DFT results

| Compound | Space group | experiment | Theory | Remark | ΔEf [eV atom⁻¹] |
|---|---|---|---|---|---|
| EuRhGaAl3 | Pmma | - | PBE+U | - | -0.59 |
| CdRuPSb | R3m, rhombohedral | - | LDA | doubtful: it includes the strain energy of another functional's geometry | 0.15 |
| Sc₂PbZrO₆ | R32, rhombohedral | - | PBE | doubtful: it includes the strain energy of another functional's geometry | -2.80 |
| PbHg₃Se₂Te₂ | R3m, rhombohedral | - | PET-MAD-S 1.6 (machine-learned potential) | - | -0.20 |
| RhCu | Cmmm, orthorhombic | - | PBE | - | 0.14 |
| LiCaAlP2 | Pmmm | - | PBE | - | -0.27 |
| BC₂O | P222₁, orthorhombic | - | PBE | - | 0.03 |
| TiNbC | P3m1, trigonal | - | SevenNet-0 (machine-learned potential) | - | -0.66 |
| 10H-ZnS | P63mc | ZnS (phase not stated): formation enthalpy = -205.98 kJ/mol (298.15 K) | PBE+D3(BJ) | doubtful: it includes the strain energy of another functional's geometry | -0.91 |
| Fe₃Au | Pm3̄m, cubic | - | PBEsol | - | 0.15 |
| CoFe | Cmmm, orthorhombic | - | rSCAN | - | -0.12 |
| Au₂CuGe₃ | P3̄m1, trigonal | - | SevenNet-l3i5 (machine-learned potential) | - | 0.04 |
| BaK₂S₂ | P3̄m1, trigonal | - | MACE-MPA-0 (machine-learned potential) | - | -1.43 |
| nickel phosphorus trisulfide | C2/m, monoclinic | - | LDA | doubtful: it includes the strain energy of another functional's geometry | -0.36 |
| KAgPbN₂ | P4̄m2, tetragonal | - | PET-MAD-S 1.6 (machine-learned potential) | - | 0.79 |
| La₆ZnSnC₂ | P4/mmm, tetragonal | - | PBEsol | - | -0.26 |
| W4SeTe7 | Pm | - | rVV10 | - | -0.02 |
| Ti4AlC2Sn | P-6m2 | - | r²SCAN | doubtful: it includes the strain energy of another functional's geometry | -0.81 |
| PdPt₂Ni | Pmmm, orthorhombic | - | PBEsol | doubtful: it includes the strain energy of another functional's geometry | -0.01 |
| Pb2TiRuO6 | Pmm2 | - | SevenNet-0 (machine-learned potential) | - | -1.66 |
| KAg₂BN₂ | I4/mmm, tetragonal | - | PET-OMat-S (machine-learned potential) | - | 0.05 |
| SiC | P3m1 | SiC (phase not stated): formation enthalpy = -65.3 kJ/mol, or -0.338 eV/atom (298 K) | SevenNet-l3i5 (machine-learned potential) | - | -0.27 |
| CuBeCl₄ | P4̄m2, tetragonal | - | r²SCAN | doubtful: it includes the strain energy of another functional's geometry | -1.09 |
| Hf₂GeO₆ | P3̄m1, trigonal | - | PBE | doubtful: it includes the strain energy of another functional's geometry | -2.62 |
| W₂F₅ | P4/mmm, tetragonal | - | PBE | doubtful: it includes the strain energy of another functional's geometry | -1.31 |
| AlB₃N₄ | Imm2, orthorhombic | - | PBE | doubtful: it includes the strain energy of another functional's geometry | -0.97 |
| In3NPSb | P3m1 | - | WC | doubtful: it includes the strain energy of another functional's geometry | 0.15 |
| ordered TiSe₁.₂₅Te₀.₇₅ | Pm, monoclinic | - | optB88-vdW | doubtful: it includes the strain energy of another functional's geometry | -0.87 |
| ordered Zn₀.₅Hg₀.₅S₀.₇₅Se₀.₂₅ | R3m, rhombohedral | - | MACE-MPA-0 (machine-learned potential) | - | -0.44 |
| PtCdPb | P4̄3m, cubic | - | PBE | - | -0.20 |
| WVGe₂Si₂ | P4mm, tetragonal | - | r²SCAN | - | -0.14 |
| BaAg₂S₂ | P3̄m1, trigonal | - | PBE | - | -0.88 |